Task: estimate the RPBE result for interfacial diffusion of N at the Rh(111)/Ti(0001) coincidence interface (surface cell ratio 16:13, misorientation 13.9°, Ti strain ε1 = 1.6%, ε2 = 1.6%) (remark: the same calculation in r2SCAN missed its lab check; an idealized interface; the defect probably lies lower away from the interface; a lower state lies just beyond the searched zone).
Answer: energy of N in the interstitial position above its ground-state configuration there 0.00 eV